Calculated properties

At the r2SCAN+rVV10 shifted to the HSE06 gap level, triclinic C13H13ClN4O (space group P-1) shows a refractive index at 589 nm (at 11° from c) of 1.65, a refractive index at 589 nm (at 51° from a) of 1.88 and a refractive index at 589 nm (at 37° from b) of 2.13.

At the DFT-r2SCAN level, orthorhombic Nb12RuAl3 (space group Pmmm) shows a unscreened plasma energy of free electrons of 2.94 eV, a least unscreened plasma energy over polarisations of 2.67 eV, a lowest plasmon of 19.63 eV, a plasmonic quality −ε1/ε2 at 633 nm of 0.25, a sunlight absorbed by an opaque piece of 33 % and a daylight through a 10 nm film of 15 %.

At the r2SCAN+rVV10 level, triclinic C9H17NO3 (space group P-1) shows an energy above hull of 104 meV/atom, a cohesive energy of 4.43 eV/atom and a density of 1.36 g/cm³.

According to DFT-r2SCAN, monoclinic NaCu2F6 (space group C2/m) has an energy of formation of -2.06 eV per atom.

According to DFT-r2SCAN, orthorhombic Pt2Cu3Ga8 (space group Cmmm) has an absorption of a small sphere in water (400 to 700 nm) of 13 μm²/μm³ and an absorption of a small sphere in water (700 to 1350 nm) of 3.9 μm²/μm³.

At the DFT-r2SCAN level, Sr3O2(SO4) (space group Cmc21) shows a nearest neighbours (S–O) of 1.48 Å and a nearest neighbours (Sr–O) of 2.27 Å.

According to DFT-r2SCAN, rhombohedral TiMoC2 (space group R-3m) has a field gradient Vzz (Ti) of 1.85 ×10²¹ V/m², a field gradient's asymmetry (Ti) of 0.00, a quadrupole coupling size (Ti) of 11.1 MHz, a highest NQR line (Ti) of 2.37 MHz, a field gradient Vzz (Mo) of -5.58 ×10²¹ V/m² and a field gradient's asymmetry (Mo) of 0.00.

According to DFT-r2SCAN, tetragonal Co2RhAl3 (space group P4/mmm) has an energy of formation of -0.74 eV per atom.

According to r2SCAN+rVV10, tetragonal YRhBi2 (space group P4/nmm) has an electrons per atom (filled shells, Bi 6p) of 3.3 and a band centre from the Fermi level (filled shells, Bi 6p) of -3.25 eV.

According to DFT-HSE06, CuAu-ordered CuInSe2 has a calculated least direct gap of 0.71 eV, a calculated band gap with spin-orbit coupling of 0.63 eV and a calculated least direct gap with spin-orbit coupling of 0.63 eV. As measured, CuInSe2 (I-42d) has a band gap of 1.04 eV (298 K). As measured, CuInSe2 (phase not stated) has a band gap of 1.03 eV (single crystal, listed with 7.7 K photoluminescence data).

According to DFT-r2SCAN, triclinic Ca13Ir2 (space group P-1) has a calculated band gap of 0.00 eV.

At the DFT-r2SCAN level, Zr2CuSi4 (space group Cmcm) shows a nearest neighbours (Cu–Si) of 2.38 Å, a nearest neighbours (Si–Si) of 2.40 Å and a nearest neighbours (Zr–Si) of 2.72 Å.

According to DFT-r2SCAN, tetragonal Y2NbIr4Ge3 (space group P-4m2) has a plasma frequency of 2.35 eV, a rms Fermi velocity of 2.66 ×10⁵ m/s, a resistivity times mean free path of 26.1 ×10⁻¹⁶ Ω m², a lowest plasma frequency of 1.48 eV, a highest plasma frequency of 2.68 eV and a resistivity times mean free path along best axis of 20.4 ×10⁻¹⁶ Ω m².

According to DFT-r2SCAN, CsCu3MnSe4 (space group P21/m) has a magnetisation of 0.16 T and a spin polarisation at Fermi level of 95 %.

At the DFT-r2SCAN level, tetragonal ScZrRuAg (space group P4mm) shows an absorption of a small sphere in water (400 to 700 nm) of 15 μm²/μm³ and an absorption of a small sphere in water (700 to 1350 nm) of 6.1 μm²/μm³.

According to DFT-r2SCAN, Ba3InRh2O9 (space group P63/mmc) has an electron density of states mass of 9.0 m_e, an effective density of conduction states at 300 K of 6.8e+20 per cm³, a distance to the next conduction band of its spin of 0.00 eV, a hole mass of 4.4 m_e, a hole density of states mass of 8.8 m_e and an effective density of valence states at 300 K of 6.5e+20 per cm³.